Simulation summary

Crystal	Symmetry	System	Theory	Remark	E_form [eV]
V6MnIn	Pm-3	neutral Mn vacancy, 32-atom cell, from the pure elements	MACE-MPA-0 (machine-learned potential)	-	3.19
rhombohedral Co2Sb3	#167	neutral nitrogen interstitial, 30-atom supercell, Co-rich conditions	HSE06	doubtful: it includes the strain energy of another functional's geometry	1.78